Computed values

formula  system  functional  remark  result
interstitial C at the asymmetric 104° grain boundary (2 -3 5)/(-1 0 -1) in MnP-type NiSi  site ranked 2 of 147 from the most stable by a learned potential, 0.79 solute atoms per nm²  DFT (r2SCAN)  may depend on the cell's size  shortest C-Si distance 1.84 Å; Bader charge of the C solute -2.28 e; Voronoi volume of the C solute 8.9 Å³
reduced-density amorphous InGaZnO₄ (ρ = 5.24 g cm⁻³)  O atom (bonded to 3 In at 2.09 to 2.16 Å), defect-free quenched configuration #8  DFT (r2SCAN)  such values missed their lab check; a learned potential made the glass  quadrupole coupling C_Q of ¹⁷O 4.74 MHz; field-gradient asymmetry η 0.80
(111)Si/SiO₂ structure  Si atom (bonded to 4 Si at 2.31 to 2.54 Å; 2.5 Å from the defect's centre; 1.6 Å into the Si from the interface) at interstitial H (charge -1; 0.6 Å into the amorphous SiO2 from the interface) in a stack  r2SCAN ΔSCF on HSE06 geometries  atoms' shifts narrowly missed their lab check; one small model of the interface; the frozen core made Si's shifts 12% too large in test molecules  core-level Si 2p binding-energy shift (relative to the mean line inside the Si without the defect) -1.30 eV
isolated Cu adatom on Ru(0001) covered with 0.25 ML of S  -  DFT (PBEsol)  the same calculation in r2SCAN+rVV10 missed its lab check on metal adatoms; the added element's arrangement is assumed  adsorption energy from the free atom (negative if bound) -3.364 eV